First-principles data

Compound & Case & Functional & Remark & Removal energy at the easiest site found, with any ligands taken from the surface [eV] \\
\hline
initially bare Si(100), with buckled dimers (p(2×2)), after adsorbing 8.5 Br per nm² & removal of one surface atom as SiBr3(g), 1.18 nm² cell & RPBE//r²SCAN+rVV10 & not checked against measurements; a rebuilt layer, which a real surface needn't reach; an upper bound & 0.82 \\